{"formula": "In2Al3P4As", "sg": "R3m", "xc": "PBEsol", "CBM effective mass [m_e]": 0.36}
{"formula": "tetragonal CsClF", "sg": "I4/mmm, no. 139", "xc": "r2SCAN", "CBM effective mass [m_e]": 2.51}
{"formula": "triclinic AuSeCl", "sg": "P-1, no. 2", "xc": "optPBE-vdW", "CBM effective mass [m_e]": 0.32}
{"formula": "trigonal Zn2Be4S3Se3", "sg": "P3m1, no. 156", "xc": "HSE06", "CBM effective mass [m_e]": 0.43}
{"formula": "Na2InAlSe2S2", "sg": "C2", "xc": "TASK", "CBM effective mass [m_e]": 0.56}
{"formula": "triclinic InTlBa2Br5Cl", "sg": "P1, no. 1", "xc": "optB88-vdW", "remark": "doubtful", "CBM effective mass [m_e]": 1.24}
{"formula": "orthorhombic BaTeI", "sg": "Immm, no. 71", "xc": "TPSS", "CBM effective mass [m_e]": 0.40}
{"formula": "tetragonal ordered Cs1.5K0.5S", "sg": "P-4m2, no. 115", "xc": "r2SCAN", "CBM effective mass [m_e]": 0.37}